cubic AsCs3 [No. 225] | DFT (r2SCAN) | E_f: -0.39 eV per atom
tetragonal Cr2ORbSe2 [No. 123] | r²SCAN+rVV10 | E_f: -1.41 eV per atom
cubic MnRh2Zr [No. 225], no spin | DFT (r2SCAN) | E_f: 0.04 eV per atom
monoclinic As2BaK2Sr [No. 11] | r²SCAN+rVV10 | E_f: -1.00 eV per atom
cubic CoHf2V [No. 225] | DFT (r2SCAN) | E_f: -0.15 eV per atom
tetragonal BaC4CdCu2N4 [No. 123] | DFT (r2SCAN) | E_f: -0.05 eV per atom
ilmenite NiO3Ti | r²SCAN+rVV10 | E_f: -2.53 eV per atom; vs experiment: formation enthalpy -1201 kJ/mol (298 K)
tetragonal Ag2BInSe4 [No. 82] | r²SCANh | E_f: -0.36 eV per atom